Simulation summary

According to HSE06, TiReSTe₃ (No. 156) has a density of electronic states g(E) within roughly 0.2 eV on either side of the Fermi level of 0.456 states/eV per atom.
According to PET-OMat-S (machine-learned potential), ordered V₆GaSi₀.₅Ge₀.₅ (No. 202) has a K0 of 155 GPa.
At the SevenNet-l3i5 (machine-learned potential) level, KGaPbS4 (I-4) (on the lattice of KGaSnS4) shows a modulus of rigidity (Hill average) of 6.97 GPa, a Young's modulus E in the Hill approximation of 18.71 GPa, an elastic stiffness c11 of 36.86 GPa, an elastic stiffness c12 of 16.18 GPa, an elastic stiffness c13 of 15.53 GPa and an elastic stiffness c33 of 20.06 GPa.
At the vdW-DF2 level, Sc₂Hg₃Sb₄ (No. 215) (+3.6% uniaxial strain along [110], other dimensions held) (remark: doubtful: the gap is so narrow that the bands may be inverted) shows a hole eff. mass (directional harmonic avg.) of 0.142 mₑ.
According to LDA+U, NiAgB₂Cl₈ (No. 164) (remark: doubtful: the average over energy may be far from the value at the Fermi level itself, and can even change the other way) has a density of electronic states g(E) within roughly 0.4 eV on either side of the Fermi level of 0.239 states/eV per atom.
At the HSE06 level, Gd₂MoO₆ (No. 121) (at 16 GPa) shows a net magnetization of 1.56 μB per atom.
According to PBEsol+SOC, PuRh2Si2 (I4/mmm) (+3% biaxial strain in the (100) plane, other dimensions held) (remark: not the ground state) has a calculated bandgap of 0.00 eV.
At the HSE06 level, Mg₃Cd₂HgSe₆ (No. 156) (at 8 GPa) shows a calculated Eg (direct) of 1.969 eV and a hole eff. mass (directional harmonic avg.) of 0.408 mₑ.
At the SevenNet-0 (machine-learned potential) level, Ba₂MgSO₆ (No. 225) (remark: without LO-TO splitting) shows a highest Γ-point phonon frequency of 776 cm⁻¹.
At the HSE06 level, TiC (No. 194) (at 6 GPa) shows a density of electronic states g(E) within roughly 0.2 eV on either side of the Fermi level of 0.166 states/eV per atom and a mean magnitude of the group velocity on the Fermi surface of 6.152 10⁵ m/s.
At the r2SCAN level, SiO₂ (No. 14) (-3% biaxial strain in the (001) plane) (remark: doubtful) shows a lowest optical phonon frequency at Γ (imaginary shown as negative) of 29.74 cm⁻¹.
At the r2SCAN+D3(BJ) level, WVS4 (Cmm2) shows a volume per atom of 17.6 Å3/atom.
According to DD-r2SCANH, beta-SrGeP₂O₈ (+1.2% biaxial strain in the (001) plane) has a calculated Eg (direct) of 8.636 eV and a median optical transition energy of 16.78 eV.
At the r2SCAN+D3(BJ) level, LaAgS (P4/nmm) shows a volume per atom of 26.6 Å3/atom.
According to HSE06, ordered CdPbSe₁.₅Te₀.₅ (No. 156) has a calculated Eg (direct) of 1.450 eV and a median optical transition energy of 4.732 eV.
At the PBEsol level, CaFePtSi₂ (No. 119) shows a volume per atom of 15.8 Å3/atom.
At the PET-MAD-S 1.6+D3(BJ) (machine-learned potential) level, ordered In₂S₂Te₀.₅Se₀.₅ (No. 8) shows a K0 of 35 GPa.
According to PBEsol, Sc₂RuAu (No. 221) has a volume per atom of 17.2 Å3/atom.
At the HSE06+BSE level, Rn (Fm-3m) shows a binding energy of the lowest zero-momentum exciton of 1.139 eV, an optical gap (lowest bright exciton) of 4.932 eV, a strong optical absorption onset E_onset at 10 μm⁻¹ of 4.713 eV, a spectral reflectance at 589 nm of 6.955 % and a n at 589 nm of 1.716.
According to PBEsol0, ordered Cs₀.₅K₀.₅Te₀.₅Se₀.₅ (No. 156) (+1.2% uniaxial strain along [11-20]) has a calculated Eg (direct) of 2.378 eV.
At the PBEsol level, Pt₅NiAu₄ (No. 123) shows a volume per atom of 15.3 Å3/atom.
At the MS1 level, Fe5Pt3 (I-4m2) shows a calculated bandgap of 0.00 eV.
At the vdW-DF level, stibivanite (Sb₂VO₅) (No. 15) (spins ferromagnetic) shows a net magnetization of 0.12 μB per atom.
At the HSE06 level, U₂PdC₂ (No. 139) (remark: doubtful) shows a formation energy of -0.59 eV atom⁻¹.